Computed values

reaction Ir(CH2CH)(C2H4)(acac)* → Ir(CH2CH)(acac)* + C2H4* on Ir(100), acac: acetylacetonate by rev-vdW-DF2 (remark: this method missed its lab check; DFT didn't follow the whole path) → activation energy (Ea) relative to the adsorbed reactant state 0.57 eV
Ru2Al3 (I4/mmm, #139), Os2Al3-type, uniaxial tension along [110], other stress components relaxed by r2SCAN → volume strain εV in tension at ε = 1% 0.5 %, volume strain εV in tension at ε = 2.5% 1.4 %, volume strain εV in tension at ε = 5% 2.9 %, volume strain εV in tension at ε = 7.5% 4.5 %